DFT results

Q: What does rev-vdW-DF2 give for an ordered monolayer of the thiol C4H10S (R-SH → RS* + ½ H2, R = butyl) on clean Cu(111) (3.64 molecules/nm², 1 per cell) (remark: this kind of calculation missed its lab check; without the metal adatoms that real thiolates bind; such tilts were far too large)?
A: The chain tilt with respect to the substrate normal is 57 °.

Task: estimate the rev-vdW-DF2 result for an ordered monolayer of the thiol C12H10S (R-SH → RS* + H*, R = biphenyl-4-yl, H* on a surface anion) on (001) face of bare monoclinic WO₃ (1.84 molecules/nm², 1 per cell) (remark: this kind of calculation missed its lab check; such tilts were far too large; protons moved, so the layer isn't quite the equation's product).
Answer: chain tilt with respect to the substrate normal 64 °

Q: What does rev-vdW-DF2 give for an ordered monolayer of the alkyne C12H5F17 (R-C≡CH → RCC* + ½ H2, R = 1H,1H,2H,2H-perfluorodecyl) on clean Mo(110) (2.86 molecules/nm², 1 per cell) (remark: this kind of calculation missed its lab check; such tilts were far too large)?
A: The chain tilt with respect to the substrate normal is 47 °.

Task: estimate the rev-vdW-DF2 result for an ordered monolayer of the thiol C4H10S (R-SH → RS* + ½ H2, R = butyl) on clean Pt(111) (5 molecules/nm², 1 per cell) (remark: this kind of calculation missed its lab check; such tilts were far too large).
Answer: chain tilt with respect to the substrate normal 33 °

Task: estimate the rev-vdW-DF2 result for an ordered monolayer of the thiol C8H18S (R-SH → RS* + H*, R = octyl, H* on a surface anion) on bare monoclinic HfO2(001) (3.79 molecules per nm², 1 per cell) (remark: this kind of calculation missed its lab check; such tilts were far too large).
Answer: chain tilt with respect to the substrate normal 49 °

Task: estimate the rev-vdW-DF2 result for an ordered monolayer of the carboxylic acid C12H24O2 (R-COOH → RCOO* + ½ H2, R = undecyl) on clean W(110) (4.72 molecules/nm², 1 per cell) (remark: this kind of calculation missed its lab check; such tilts were far too large).
Answer: chain tilt with respect to the substrate normal 33 °

Q: What does rev-vdW-DF2 give for an ordered monolayer of the thiol C4H10S (R-SH → RS* + ½ H2, R = butyl) on clean Rh(111) (4.02 molecules/nm², 1 per cell) (remark: this kind of calculation missed its lab check; such tilts were far too large)?
A: The chain tilt with respect to the substrate normal is 51 °.

Q: What does rev-vdW-DF2 give for an ordered monolayer of the thiol C8H18S (R-SH → RS* + ½ H2, R = octyl) on clean Ta(110) (4.35 molecules/nm², 1 per cell) (remark: this kind of calculation missed its lab check; such tilts were far too large)?
A: The chain tilt with respect to the substrate normal is 38 °.

Q: What does rev-vdW-DF2 give for an ordered monolayer of the thiol C11H24OS (R-SH → RS* + ½ H2, R = 11-hydroxyundecyl) on uncoated TiN(100) substrate (3.74 molecules/nm², 1 per cell) (remark: this kind of calculation missed its lab check; such tilts were far too large)?
A: The chain tilt with respect to the substrate normal is 54 °.

Q: What does rev-vdW-DF2 give for an ordered monolayer of the carboxylic acid C13H26O2 (R-COOH → RCOO* + H*, R = dodecyl, H* on a surface anion) on (1̄11) face of bare monoclinic ZrO₂ (2.25 molecules/nm², 1 per cell) (remark: this kind of calculation missed its lab check; such tilts were far too large)?
A: The chain tilt with respect to the substrate normal is 68 °.

Task: estimate the rev-vdW-DF2 result for an ordered monolayer of the phosphonic acid C12H27O3P (R-PO(OH)2 → RPO3* + H2, R = dodecyl) on clean Co(0001) (4.76 molecules/nm², 1 per cell) (remark: this kind of calculation missed its lab check; such tilts were far too large).
Answer: chain tilt with respect to the substrate normal 36 °

Q: What does rev-vdW-DF2 give for an ordered monolayer of the phosphonic acid C11H26NO3P (R-PO(OH)2 → RPO3H* + ½ H2, R = 11-aminoundecyl) on clean Ru(0001) (3.97 molecules/nm², 1 per cell) (remark: this kind of calculation missed its lab check; such tilts were far too large)?
A: The chain tilt with respect to the substrate normal is 46 °.

Q: What does rev-vdW-DF2 give for an ordered monolayer of the silanetriol C11H26O4Si (O-H* + R-Si(OH)3 → O-Si(OH)2R* + H2O, R = 11-hydroxyundecyl) on β-Si₃N₄(0001) with OH at 6.0 × 10¹⁴ cm⁻² and NH at 6.0 × 10¹⁴ cm⁻² (2 molecules/nm², 1 per cell) (remark: this kind of calculation missed its lab check; such tilts were far too large; the silanes aren't cross-linked)?
A: The chain tilt with respect to the substrate normal is 70 °.

Q: What does rev-vdW-DF2 give for an ordered monolayer of the silanetriol C8H20O3Si (O-H* + R-Si(OH)3 → O-Si(OH)2R* + H2O, R = octyl) on hydroxylated α-Al₂O₃(0001) surface with 15.3 bridging OH groups per nm² (5.11 molecules/nm², 1 per cell) (remark: this kind of calculation missed its lab check; such tilts were far too large; the silanes aren't cross-linked)?
A: The chain tilt with respect to the substrate normal is 4 °.

Q: What does rev-vdW-DF2 give for an ordered monolayer of the thiol C18H38S (R-SH → RS* + ½ H2, R = octadecyl) on clean Ir(111) (3.93 molecules/nm², 1 per cell) (remark: this kind of calculation missed its lab check; such tilts were far too large)?
A: The chain tilt with respect to the substrate normal is 47 °.

Q: What does rev-vdW-DF2 give for an ordered monolayer of the thiol C10H5F17S (R-SH → RS* + ½ H2, R = 1H,1H,2H,2H-perfluorodecyl) on clean Ag(111) (3.47 molecules/nm², 1 per cell) (remark: this kind of calculation missed its lab check; without the metal adatoms that real thiolates bind; such tilts were far too large)?
A: The chain tilt with respect to the substrate normal is 35 °.

Q: What does rev-vdW-DF2 give for an ordered monolayer of the silanetriol C7H10O3Si (O-H* + R-Si(OH)3 → O-Si(OH)2R* + H2O, R = benzyl) on α-cristobalite SiO₂(101) slab with a single-silanol surface coverage of 4.9 per nm² (2.45 molecules/nm², 1 per cell) (remark: this kind of calculation missed its lab check; such tilts were far too large; the silanes aren't cross-linked)?
A: The chain tilt with respect to the substrate normal is 64 °.

Task: estimate the rev-vdW-DF2 result for an ordered monolayer of the thiol C10H5F17S (R-SH → RS* + ½ H2, R = 1H,1H,2H,2H-perfluorodecyl) on bare Au(111) (3.43 molecules per nm², 1 per cell) (remark: this kind of calculation missed its lab check; without the metal adatoms that real thiolates bind; such tilts were far too large; without the herringbone reconstruction).
Answer: chain tilt with respect to the substrate normal 33 °

Q: What does rev-vdW-DF2 give for an ordered monolayer of the thiol C18H38S (R-SH → RS* + H*, R = octadecyl, H* on a surface anion) on clean TiO₂ anatase (101) (2.58 molecules/nm², 1 per cell) (remark: this kind of calculation missed its lab check; such tilts were far too large; protons moved, so the layer isn't quite the equation's product)?
A: The chain tilt with respect to the substrate normal is 64 °.

Q: What does rev-vdW-DF2 give for an ordered monolayer of the thiol C11H25NS (R-SH → RS* + H*, R = 11-aminoundecyl, H* on a surface anion) on bare Cu2O(111) (3.23 molecules per nm², 1 per cell) (remark: this kind of calculation missed its lab check; such tilts were far too large; a non-stoichiometric surface may be more stable; includes a rearrangement of the surface)?
A: The chain tilt with respect to the substrate normal is 52 °.